{"formula": "GdIr3B2", "sg": "P6/mmm, No. 191", "xc": "r2SCAN", "C11 [GPa]": 453, "C12 [GPa]": 145, "C13 [GPa]": 187, "C33 [GPa]": 418, "C44 [GPa]": 148}